Simulation summary

formula & symmetry & method & result \\
\hline
PaTcH5 & Immm & r2SCAN & Im ε$_{inter}$ at ħω = 0.5 eV 20; Im ε$_{inter}$ at ħω = 0.75 eV 22; Im ε$_{inter}$ at ħω = 1 eV 17; Im ε$_{inter}$ at ħω = 1.25 eV 12; Im ε$_{inter}$ at ħω = 1.5 eV 10; Im ε$_{inter}$ at ħω = 2 eV 16 \\
potassium iridium hydride (K$_{4}$IrH$_{6}$) & Im$\bar{3}$m & r2SCAN & Im ε$_{inter}$ at ħω = 0.5 eV 6.2; Im ε$_{inter}$ at ħω = 0.75 eV 4.1; Im ε$_{inter}$ at ħω = 1 eV 1.6; Im ε$_{inter}$ at ħω = 1.25 eV 0.82; Im ε$_{inter}$ at ħω = 1.5 eV 0.55; Im ε$_{inter}$ at ħω = 2 eV 0.43 \\
Ni2In-type MnFeGe & P63/mmc & r2SCAN & Im ε$_{inter}$ at ħω = 0.5 eV 37; Im ε$_{inter}$ at ħω = 0.75 eV 27; Im ε$_{inter}$ at ħω = 1 eV 24; Im ε$_{inter}$ at ħω = 1.25 eV 26; Im ε$_{inter}$ at ħω = 1.5 eV 21; Im ε$_{inter}$ at ħω = 2 eV 18 \\
La2AuGa7 & P4mm & r2SCAN & Im ε$_{inter}$ at ħω = 0.5 eV 84; Im ε$_{inter}$ at ħω = 0.75 eV 60; Im ε$_{inter}$ at ħω = 1 eV 49; Im ε$_{inter}$ at ħω = 1.25 eV 36; Im ε$_{inter}$ at ħω = 1.5 eV 33; Im ε$_{inter}$ at ħω = 2 eV 26 \\
Mg$_{3}$Ga$_{3}$Sn intermetallic & Cmmm & r2SCAN & Im ε$_{inter}$ at ħω = 3 eV 17; Im ε$_{inter}$ at ħω = 5 eV 2.5 \\
CeAuIn intermetallic & P$\bar{6}$2m & r2SCAN & Im ε$_{inter}$ at ħω = 0.5 eV 32; Im ε$_{inter}$ at ħω = 0.75 eV 32; Im ε$_{inter}$ at ħω = 1 eV 40; Im ε$_{inter}$ at ħω = 1.25 eV 40; Im ε$_{inter}$ at ħω = 1.5 eV 29; Im ε$_{inter}$ at ħω = 2 eV 21 \\
Sc4SiTeSe2 & P2/m & r2SCAN & Im ε$_{inter}$ at ħω = 3 eV 7.0; Im ε$_{inter}$ at ħω = 5 eV 8.3 \\
Sr$_{2}$PtAg$_{3}$Sn$_{4}$ intermetallic & P$\bar{4}$m2 & r2SCAN & Im ε$_{inter}$ at ħω = 0.5 eV 63; Im ε$_{inter}$ at ħω = 0.75 eV 37; Im ε$_{inter}$ at ħω = 1 eV 36; Im ε$_{inter}$ at ħω = 1.25 eV 17; Im ε$_{inter}$ at ħω = 1.5 eV 12; Im ε$_{inter}$ at ħω = 2 eV 8.2 \\
Rh$_{2}$PtCu intermetallic & R3m & r2SCAN & Im ε$_{inter}$ at ħω = 0.5 eV 225; Im ε$_{inter}$ at ħω = 0.75 eV 125; Im ε$_{inter}$ at ħω = 1 eV 66; Im ε$_{inter}$ at ħω = 1.25 eV 40; Im ε$_{inter}$ at ħω = 1.5 eV 33; Im ε$_{inter}$ at ħω = 2 eV 22 \\
La3Al4Si6 & P-3m1 & r2SCAN & Im ε$_{inter}$ at ħω = 0.5 eV 48; Im ε$_{inter}$ at ħω = 0.75 eV 28; Im ε$_{inter}$ at ħω = 1 eV 14; Im ε$_{inter}$ at ħω = 1.25 eV 12; Im ε$_{inter}$ at ħω = 1.5 eV 18; Im ε$_{inter}$ at ħω = 2 eV 14 \\
MoPt2GeSi2 & Pmc21 & r2SCAN & Im ε$_{inter}$ at ħω = 0.5 eV 22; Im ε$_{inter}$ at ħω = 0.75 eV 11; Im ε$_{inter}$ at ħω = 1 eV 9.4; Im ε$_{inter}$ at ħω = 1.25 eV 11; Im ε$_{inter}$ at ħω = 1.5 eV 15; Im ε$_{inter}$ at ħω = 2 eV 18 \\
ordered Zr$_{0.125}$Ti$_{0.875}$N & Fm$\bar{3}$m & r2SCAN & Im ε$_{inter}$ at ħω = 3 eV 1.8; Im ε$_{inter}$ at ħω = 5 eV 6.9 \\
YSc3Ir4 & P4/mmm & r2SCAN & Im ε$_{inter}$ at ħω = 3 eV 6.8; Im ε$_{inter}$ at ħω = 5 eV 16 \\
Pd4Au5Bi & C2/m & r2SCAN & Im ε$_{inter}$ at ħω = 0.5 eV 99; Im ε$_{inter}$ at ħω = 0.75 eV 72; Im ε$_{inter}$ at ħω = 1 eV 43; Im ε$_{inter}$ at ħω = 1.25 eV 35; Im ε$_{inter}$ at ħω = 1.5 eV 28; Im ε$_{inter}$ at ħω = 2 eV 18 \\
In9GaBi2 & P4/mmm & r2SCAN & Im ε$_{inter}$ at ħω = 0.5 eV 208; Im ε$_{inter}$ at ħω = 0.75 eV 121; Im ε$_{inter}$ at ħω = 1 eV 71; Im ε$_{inter}$ at ħω = 1.25 eV 47; Im ε$_{inter}$ at ħω = 1.5 eV 32; Im ε$_{inter}$ at ħω = 2 eV 20 \\
CaPd$_{3}$Sn$_{2}$ intermetallic & P6/mmm & r2SCAN & Im ε$_{inter}$ at ħω = 3 eV 7.9; Im ε$_{inter}$ at ħω = 5 eV 6.7 \\
Sr2Sc2Sb2S & I4/mmm & r2SCAN+rVV10 & Im ε$_{inter}$ at ħω = 3 eV 8.9; Im ε$_{inter}$ at ħω = 5 eV 6.2 \\
NbVMo14 & Cmmm & r2SCAN & Im ε$_{inter}$ at ħω = 3 eV 23; Im ε$_{inter}$ at ħω = 5 eV 19 \\
Ba$_{2}$Ag$_{3}$Zn$_{4}$Sn intermetallic & P$\bar{4}$m2 & r2SCAN & Im ε$_{inter}$ at ħω = 0.5 eV 80; Im ε$_{inter}$ at ħω = 0.75 eV 59; Im ε$_{inter}$ at ħω = 1 eV 35; Im ε$_{inter}$ at ħω = 1.25 eV 32; Im ε$_{inter}$ at ħω = 1.5 eV 28; Im ε$_{inter}$ at ħω = 2 eV 19 \\
MgPdAgZn intermetallic & F$\bar{4}$3m & r2SCAN & Im ε$_{inter}$ at ħω = 0.5 eV 31; Im ε$_{inter}$ at ħω = 0.75 eV 7.2; Im ε$_{inter}$ at ħω = 1 eV 3.3; Im ε$_{inter}$ at ħω = 1.25 eV 1.9; Im ε$_{inter}$ at ħω = 1.5 eV 1.1; Im ε$_{inter}$ at ħω = 2 eV 0.55 \\
Ba2In4Ga3Sn & P-4m2 & r2SCAN & Im ε$_{inter}$ at ħω = 0.5 eV 29; Im ε$_{inter}$ at ħω = 0.75 eV 28; Im ε$_{inter}$ at ħω = 1 eV 27; Im ε$_{inter}$ at ħω = 1.25 eV 31; Im ε$_{inter}$ at ħω = 1.5 eV 27; Im ε$_{inter}$ at ħω = 2 eV 25 \\
ordered Hf$_{0.5}$Zr$_{0.5}$Ir & Cmcm & r2SCAN & Im ε$_{inter}$ at ħω = 3 eV 17; Im ε$_{inter}$ at ħω = 5 eV 14 \\
RhPtGa$_{4}$ intermetallic & I4$_{1}$/amd & r2SCAN & Im ε$_{inter}$ at ħω = 0.5 eV 66; Im ε$_{inter}$ at ħω = 0.75 eV 32; Im ε$_{inter}$ at ħω = 1 eV 26; Im ε$_{inter}$ at ħω = 1.25 eV 19; Im ε$_{inter}$ at ħω = 1.5 eV 10; Im ε$_{inter}$ at ħω = 2 eV 4.4 \\
V$_{4}$Ru$_{3}$Ir intermetallic & Pmmm & r2SCAN & Im ε$_{inter}$ at ħω = 0.5 eV 56; Im ε$_{inter}$ at ħω = 0.75 eV 35; Im ε$_{inter}$ at ħω = 1 eV 30; Im ε$_{inter}$ at ħω = 1.25 eV 31; Im ε$_{inter}$ at ħω = 1.5 eV 30; Im ε$_{inter}$ at ħω = 2 eV 31 \\
CaMgIn & P63/mmc & r2SCAN & Im ε$_{inter}$ at ħω = 0.5 eV 27; Im ε$_{inter}$ at ħω = 0.75 eV 17; Im ε$_{inter}$ at ħω = 1 eV 22; Im ε$_{inter}$ at ħω = 1.25 eV 28; Im ε$_{inter}$ at ħω = 1.5 eV 22; Im ε$_{inter}$ at ħω = 2 eV 15 \\
AlTi$_{3}$N$_{2}$ MAX phase & - & r2SCAN & Im ε$_{inter}$ at ħω = 0.5 eV 52; Im ε$_{inter}$ at ħω = 0.75 eV 35; Im ε$_{inter}$ at ħω = 1 eV 30; Im ε$_{inter}$ at ħω = 1.25 eV 50; Im ε$_{inter}$ at ħω = 1.5 eV 39; Im ε$_{inter}$ at ħω = 2 eV 23 \\
La$_{6}$BiAs$_{2}$Se$_{3}$ & C2/m & r2SCAN+rVV10 & Im ε$_{inter}$ at ħω = 3 eV 6.2; Im ε$_{inter}$ at ħω = 5 eV 7.7 \\
LaPd$_{2}$Sn intermetallic & Pnma & r2SCAN & Im ε$_{inter}$ at ħω = 0.5 eV 35; Im ε$_{inter}$ at ħω = 0.75 eV 31; Im ε$_{inter}$ at ħω = 1 eV 29; Im ε$_{inter}$ at ħω = 1.25 eV 33; Im ε$_{inter}$ at ħω = 1.5 eV 27; Im ε$_{inter}$ at ħω = 2 eV 20 \\
ZrGa & Cmcm & r2SCAN & Im ε$_{inter}$ at ħω = 3 eV 13; Im ε$_{inter}$ at ħω = 5 eV 9.8 \\
AgPdSnSe4 & Imma & r2SCAN & Im ε$_{inter}$ at ħω = 3 eV 7.1; Im ε$_{inter}$ at ħω = 5 eV 6.7 \\
Zr$_{2}$PtCu intermetallic & P2$_{1}$/m & r2SCAN & Im ε$_{inter}$ at ħω = 0.5 eV 56; Im ε$_{inter}$ at ħω = 0.75 eV 51; Im ε$_{inter}$ at ħω = 1 eV 43; Im ε$_{inter}$ at ħω = 1.25 eV 32; Im ε$_{inter}$ at ħω = 1.5 eV 30; Im ε$_{inter}$ at ħω = 2 eV 18 \\
MgIn5 & P-6m2 & r2SCAN & Im ε$_{inter}$ at ħω = 0.5 eV 293; Im ε$_{inter}$ at ħω = 0.75 eV 105; Im ε$_{inter}$ at ħω = 1 eV 63; Im ε$_{inter}$ at ħω = 1.25 eV 45; Im ε$_{inter}$ at ħω = 1.5 eV 28; Im ε$_{inter}$ at ħω = 2 eV 11 \\